Computed values

## the gas-phase dissociative electron attachment e⁻ + i-C3F7I → i-C3F7⁻ + I, parent molecule: heptafluoro-2-iodopropane
B2GP-PLYP-D3(BJ)//ωB97X-D3(BJ) results
remark: not checked against measurements
thermochemical threshold energy at 0 K: -0.42 eV

## gas-phase dissociative electron attachment e⁻ + phenol → C6H5O⁻ (SMILES Oc1[c]cccc1) + H
PBE0-D3(BJ)//ωB97X-D3(BJ) results
remark: not checked against measurements
thermochemical threshold energy at 0 K: 3.14 eV

## the gas-phase dissociative ionization e⁻ + GaH3(thf) → GaH2(thf) + H⁺ + 2 e⁻, thf: tetrahydrofuran
PBE0-D3(BJ)//ωB97X-D3(BJ) results
remark: not checked against measurements
thermochemical threshold energy at 0 K: 17.03 eV

## gas-phase dissociative ionization e⁻ + Al(SiMe3)Cl → AlCl⁺ + SiMe3 + 2 e⁻
B2GP-PLYP-D3(BJ)//ωB97X-D3(BJ) results
remark: not checked against measurements
thermochemical threshold energy at 0 K: 10.23 eV

## the gas-phase dissociative ionization e⁻ + SiF2(NCO) → SiF2⁺ + NCO + 2 e⁻
CCSD(T)//ωB97X-D3(BJ) results
remark: not checked against measurements
thermochemical threshold energy at 0 K: 13.73 eV

## Br-loss channel forming AlCl2⁻ in DEA to gaseous AlCl2Br
ωB97M-V//ωB97X-D3(BJ) results
remark: not checked against measurements
thermochemical threshold energy at 0 K: 1.80 eV

## electron-impact ion-pair formation from gas-phase RuO$_2$Br$_2$ giving RuOBr$_2$⁺ and O⁻
PBE0-D3(BJ)//ωB97X-D3(BJ) results
remark: not checked against measurements
thermochemical threshold energy at 0 K: 11.71 eV

## the gas-phase ion-pair formation e⁻ + iPrOH → OiPr⁺ (rearranged) + H⁻ + e⁻, parent molecule: isopropanol
CCSD(T)//ωB97X-D3(BJ) results
remark: not checked against measurements
thermochemical threshold energy at 0 K: 9.44 eV

## gas-phase dissociative ionization e⁻ + SbH2(SiMe3) → SbH(SiMe3)⁺ (rearranged) + H + 2 e⁻
r²SCAN-D4//ωB97X-D3(BJ) results
remark: not checked against measurements
thermochemical threshold energy at 0 K: 10.25 eV

## gas-phase dissociative electron attachment e⁻ + Co(EtCp)H → CoH⁻ + EtCp
PBE0-D3(BJ)//ωB97X-D3(BJ) results
remark: not checked against measurements; a ground state's spin is unsure
thermochemical threshold energy at 0 K: 2.55 eV

## gas-phase EI fragmentation pathway BH(NH$_2$) + e⁻ → B(NH$_2$) + H⁺ + 2e⁻
B2GP-PLYP-D3(BJ)//ωB97X-D3(BJ) results
remark: not checked against measurements
thermochemical threshold energy at 0 K: 16.59 eV

## gas-phase EI fragmentation pathway TiOCl$_2$ + e⁻ → TiOCl + Cl⁺ + 2e⁻
ωB97M-V//ωB97X-D3(BJ) results
remark: not checked against measurements
thermochemical threshold energy at 0 K: 17.40 eV

## AsBr2 + Br⁻ channel of DEA to gaseous AsBr3
PBE0-D3(BJ)//ωB97X-D3(BJ) results
remark: not checked against measurements
thermochemical threshold energy at 0 K: -0.69 eV

## gas-phase dissociative electron attachment e⁻ + AlMeBr2 → AlBr2⁻ + CH3
PBE0-D3(BJ)//ωB97X-D3(BJ) results
remark: not checked against measurements
thermochemical threshold energy at 0 K: 0.98 eV

## the gas-phase dissociative electron attachment e⁻ + SnMe(CF3) → SnMe⁻ + CF3
PBE0-D3(BJ)//ωB97X-D3(BJ) results
remark: not checked against measurements
thermochemical threshold energy at 0 K: 1.39 eV

## gas-phase ion-pair formation e⁻ + Zr(OMe) → Zr⁺ + OCH3⁻ + e⁻
r²SCAN-D4//ωB97X-D3(BJ) results
remark: not checked against measurements; an atom's spin-orbit lowering may be too small
thermochemical threshold energy at 0 K: 9.66 eV